| formula | case | functional | remark | In 1s BE shift (initial state only) vs. mean In BE of the defect-free film [eV] | change in the atom's initial-state In 1s binding energy on introducing the defect [eV] |
|---|---|---|---|---|---|
| amorphous InGaZnO4 (cooled at 270 K/ps) | In atom (bonded to 5 O; 3.92 Å from the defect) at an O vacancy (charge +2; the missing O was bonded to 2 In and 2 Zn; nearest metals In at 2.2 Å, In at 2.4 Å, Zn at 2.7 Å, Zn at 2.9 Å and Zn at 3.1 Å) | r2SCAN meta-GGA | not checked against measurements; a learned potential made the glass; without the cell's charged background, about 0.2 eV higher per unit of positive charge; with the core hole its sign may differ | 0.03 | -0.24 |
| amorphous InGaZnO_x (In/Ga/Zn molar ratio 3/1/2) | In atom (bonded to 6 O; 3.98 Å from the defect) at an O vacancy (charge +2; the missing O was bonded to 1 In, 1 Ga and 2 Zn; nearest metals Zn at 2.3 Å, In at 2.7 Å, Zn at 2.7 Å, Ga at 2.9 Å and Ga at 3.3 Å) | r2SCAN meta-GGA | not checked against measurements; a learned potential made the glass; without the cell's charged background, about 0.2 eV higher per unit of positive charge; with the core hole its sign may differ | -0.10 | 0.04 |